Task: estimate the transition-state theory on RPBE with r2SCAN+rVV10's prefactor result for an isolated tungsten adatom on the (100) surface of copper subjected to 1.5% tensile biaxial strain (remark: not checked against measurements; functionals disagree on its spin; the prefactor is assumed, and may be tenfold off).
Answer: per-path rate constant for adatom exchange with a surface atom at 25 °C 7.3e+06 s⁻¹, per-path rate constant for adatom exchange with a surface atom at 100 °C 9.4e+07 s⁻¹, per-path rate constant for adatom exchange with a surface atom at 250 °C 1.7e+09 s⁻¹ and per-path rate constant for adatom exchange with a surface atom at 400 °C 8.7e+09 s⁻¹